Calculated properties

NiHfSi3 (Cmmm)
functional: AM05
density of states within about 0.2 eV of the Fermi level: 0.203 states/eV per atom

Al2Fe7 (P-3m1)
functional: DFT (r2SCAN)
density of states within about 0.2 eV of the Fermi level: 0.512 states/eV per atom
spin polarisation near the Fermi level: -36.91 %
largest spin moment on one atom: 2.603 μB

Ag3Nb (Fm-3m)
functional: PBEsol+SOC
density of states within about 0.2 eV of the Fermi level: 0.451 states/eV per atom

Ir4ScMg (F-43m), uniaxial strain ∥ [111]: -0.5%
functional: r2SCAN+SOC
density of states within about 0.2 eV of the Fermi level: 0.873 states/eV per atom